Within HSE, a slab cut parallel to the (11-20) plane of Ca$_2$AgAuAs$_2$ (around 9 Å in thickness) is found to have a calculated band gap of 0.93 eV. a Pd$_4$Cu$_3$In$_2$(010) slab (C2/m) (4.0 Å slab) was studied in HSE, where its calculated band gap equals 0.00 eV. a Hf$_2$CoAu(001) slab (P2$_1$/m) (12.2 Å slab) was studied in HISS, where its calculated band gap equals 0.00 eV. Zn$_3$Al$_5$ (R-3m) was studied in HISS, where its calculated band gap equals 0.00 eV.